Compound; Space group; System; Theory; Calculated bandgap [eV]; measured
Cu2AlBSe4; I-4; -; r²SCAN; 1.83; -
LaLuO3; P3m1; (11-20)-oriented surface, 7.5 Å film; SCAN; 3.23; bulk LaLuO3 (perovskite, Pnma): optical gap = 5.6 eV
RbCu2I3; Pnma; (100)-oriented surface, 13.9 Å film; HSE12s; 3.74; -
Sr2AlPbBi4; Pmma; -; PBEsol; 0.00; -